When Mg0.5Zn0.5O (alloy) is measured, the band gap is 4.5 eV (film). MgZnO2 (magnesium zinc oxide) (R3m) (external pressure of 10 GPa) was studied in DFT-HSE06, where its theoretical band gap equals 3.60 eV.
Within HISS, intermetallic Ga2Al3 (R-3m) is found to have a theoretical band gap of 0.00 eV.